DFT results

[PBE] hexagonal manganese monoselenide [P63/mmc], +2.4% (11-20) biaxial strain (remark: not the ground state): electronic DOS in a window of about ±0.2 eV centered on the Fermi energy = 0.691 states/eV per atom, Fermi velocity averaged over the Fermi surface = 3.923 10⁵ m/s, spin polarisation of the electronic states near the Fermi level = 0.32 %, highest spin magnetic moment among all atomic sites = 3.768 μ_B